- MnCo<sub>4</sub>Ge<sub>6</sub> (I-42m): GAM average DOS within approximately ±0.4 eV of the Fermi level 0.461 states/eV per atom, spin polarization near the Fermi level -11.23 %, largest local magnetic moment (spin contribution) 4.157 Bohr magnetons
- Sr<sub>2</sub>Ag<sub>2</sub>Bi<sub>2</sub>Se<sub>3</sub>S<sub>3</sub> (Pm): GGA-PBEsol (remark: doubtful) directional harmonic mean hole mass ⟨1/m<sub>h</sub>*⟩⁻¹ 1.242 m₀
- Cd<sub>4</sub>ZnS<sub>4</sub>Se (R3m): GGA-PBEsol formation energy -0.63 eV/atom
- W<sub>2</sub>Ru<sub>3</sub>Ni (Cm), ε<sub>biax</sub> = +2.4% in the (100) plane, all other strains zero: HSE06 hybrid DFT calculated band gap E<sub>g</sub> 0.00 eV
- CdSnBi<sub>2</sub> (Pmmn): optB88-vdW average DOS within approximately ±0.2 eV of the Fermi level 0.485 states/eV per atom
- HfTi<sub>3</sub>Sn<sub>2</sub> (P-3m1): r2SCAN meta-GGA (remark: doubtful: the average over energy may be far from the value at the Fermi level itself, and can even change the other way) average DOS within approximately ±0.4 eV of the Fermi level 0.757 states/eV per atom
- NaTiSe<sub>4</sub> (P2<sub>1</sub>/c), ε<sub>biax</sub> = +3% in the (010) plane, all other strains zero: DFT-LDA E(ε) − E(0) 10.11 meV/atom, mean in-plane stress σ<sub>∥</sub> (positive = tensile) 2.180 GPa
- C<sub>2</sub>H<sub>6</sub>Zn (P2<sub>1</sub>/c), pressurized to 6 GPa: rVV10 directional harmonic mean hole mass ⟨1/m<sub>h</sub>*⟩⁻¹ 1.488 m₀